First-principles data

## N on Se's site in free-standing monolayer WSe2 (2H) under 2% biaxial tension
rev-vdW-DF2 results
remark: a lower bound, as the guest's own compounds aren't counted; not checked against measurements
formation energy when neutral (W-rich, with N from N2 gas): 0.48 eV
formation energy when neutral (Se-rich, with N from N2 gas): 1.21 eV

## Sn_W point defect in suspended monolayer 2H-WS2
rev-vdW-DF2 results
remark: not checked against measurements
formation energy when neutral (from α-Sn and bcc W): 5.38 eV